Calculated properties

Compound	Symmetry	Functional	Formation energy from the elements [eV per atom]
La6SiAs2Te3	No. 12	r2SCAN+rVV10	-1.74
ScCuRbS3	No. 63	r2SCAN	-1.41
FeCoNi2	Cmmm	r2SCAN	-0.08
C8H8AgF3N4O3S	No. 2	r2SCAN+rVV10	-0.48